beta-gallium oxide, fluorine on the oxygen site neighboring nitrogen on the oxygen site, ground-state configuration in each charge state | r2SCAN (remark: its two charges lie on unlike sites or axes; not checked against measurements) | transition level ε(+/0) measured from the VBM 1.07 eV | pressure coefficient of ε(+1/0) − EV 6 meV/GPa | pressure derivative of the (+1/0) level depth below the conduction-band minimum 39 meV/GPa
zinc-blende AlAs (F-43m), interstitial Pd | DD-RSH-CAM (remark: a lower state may be missing; less sure for a partly filled d or f shell; this method missed its lab check) | transition level ε(+/0) measured from the VBM 0.38 eV | transition level ε(+/0) measured down from the CBM 1.85 eV
corundum (alumina), arsenic interstitial | r2SCAN with HSE06 band edges (remark: a lower state may be missing; an unsure finite-size correction; the host's gap may be too narrow) | transition level ε(3+/+) measured from the VBM 4.30 eV | transition level ε(3+/+) measured down from the CBM 3.81 eV
quartz (silica) (P3221, trigonal), phosphorus on the silicon site neighboring an oxygen monovacancy, net spin moment: 1 μB for charge +2, 0 μB for charge +1, metastable defect configuration for charge +1 | HISS (remark: this method missed its lab check) | transition level ε(2+/+) measured from the VBM 2.58 eV | transition level ε(2+/+) measured down from the CBM 6.39 eV
ferroelectric lithium niobate, molybdenum on the lithium site | DD-RSH-CAM (remark: less sure for a partly filled d or f shell; an unsure finite-size correction; a charge may not be stable) | transition level ε(5+/4+) measured from the VBM 3.18 eV | transition level ε(5+/4+) measured down from the CBM 3.11 eV
hafnon (hafnium silicate), yttrium on the hafnium site, ground-state configuration in each charge state | HSE06 (remark: not checked against measurements) | transition level ε(0/-) measured from the VBM 0.31 eV | pressure coefficient of ε(0/-1) − EV -5 meV/GPa | pressure derivative of the (0/-1) level depth below the conduction-band minimum 30 meV/GPa
substitutional Ga on the Sn site in freestanding 1T-SnS2 monolayer | HSE06 (remark: one charge is never the lowest in HSE06 (negative U); such values missed their lab check) | transition level ε(+/0) measured from the VBM 1.49 eV | transition level ε(+/0) measured down from the CBM 1.03 eV | defect level ε(+1/0) with respect to the vacuum level -5.95 eV | transition level ε(0/-) measured from the VBM 0.78 eV | transition level ε(0/-) measured down from the CBM 1.74 eV | defect level ε(0/-1) with respect to the vacuum level -6.66 eV
2H-MoSe2 (P63/mmc), B on Mo's site | DD-RSH-CAM (remark: a lower state may be missing; this method missed its lab check) | transition level ε(0/-) measured from the VBM 0.52 eV | transition level ε(0/-) measured down from the CBM 0.87 eV
Mo atom inserted into amorphous La2O3, mean over the most stable site of each cell | PBEsol on r2SCAN geometries (remark: not checked against measurements; a learned potential made the glass; this method may prefer other sites) | transition level ε(6+/5+) measured from the VBM 1.54 eV | transition level ε(5+/4+) measured from the VBM 1.93 eV | transition level ε(4+/3+) measured from the VBM 2.17 eV
2H-MoS2 (P63/mmc), B on Mo's site | G0W0 from r2SCAN + r2SCAN+rVV10 relaxation energies (remark: a doubtful quasiparticle; not converged with the cell's size; not checked against measurements) | transition level ε(0/-) measured from the VBM 0.41 eV
monoclinic ZrO2 (P21/c), interstitial H next to interstitial O, in its lowest form at each charge | DD-r2SCAN (remark: not checked against measurements) | transition level ε(+/-) measured from the VBM 2.40 eV | pressure coefficient of ε(+1/-1) − EV 11 meV/GPa | pressure derivative of the (+1/-1) level depth below the conduction-band minimum -9 meV/GPa
interstitial O in amorphous In-Ga oxide (In:Ga = 1:5), at a site where it rests at charge 0 as a peroxide ion, with O bonded to Ga at 1.97 Å, Ga at 2.01 Å, and O bonded to Ga at 1.92 Å, Ga at 2.02 Å | r2SCAN (remark: a learned potential made the glass; not checked against measurements, and a related check on crystals missed; one site in one model) | transition level ε(0/2-) measured from the VBM 0.85 eV
B1 magnesium oxide, platinum on the magnesium site | HSE06 (remark: spin-orbit coupling matters here, and is left out; less sure for a partly filled d or f shell; the host's gap may be too narrow) | transition level ε(2+/+) measured from the VBM 2.69 eV | transition level ε(2+/+) measured down from the CBM 3.85 eV | transition level ε(+/0) measured from the VBM 3.30 eV | transition level ε(+/0) measured down from the CBM 3.24 eV | transition level ε(0/-) measured from the VBM 4.82 eV | transition level ε(0/-) measured down from the CBM 1.72 eV
substitutional N on the O site in amorphous In-Ga-O (In:Ga = 1:2), mean across sites | HSE06 (remark: a learned potential made the glass; not checked against measurements, and a related check on crystals missed) | transition level ε(+/-) measured from the VBM 1.86 eV
zinc-blende indium phosphide (F-43m, cubic), arsenic interstitial | G0W0 from r2SCAN + r2SCAN+rVV10 relaxation energies (remark: a lower state may be missing; the guest may have taken a host atom's site; not converged with the cell's size; not checked against measurements) | transition level ε(+/0) measured from the VBM 0.87 eV
GeAsSe (Pnna, orthorhombic), antimony on the selenium site | HSE06 (remark: not checked against measurements) | transition level ε(+/0) measured from the VBM 0.71 eV | transition level ε(+/0) measured down from the CBM 1.60 eV | transition level ε(0/-) measured from the VBM 1.43 eV | transition level ε(0/-) measured down from the CBM 0.88 eV